## Sn2PtS4Se2 [No. 12]
HSE06+D3(BJ) results
mean electron mass: 0.35 m_e

## HfNiGa [No. 189], (0001) in-plane biaxial strain of -1.5%
PET-OMat-S (machine-learned potential) results
volume: 15.4 Å³/atom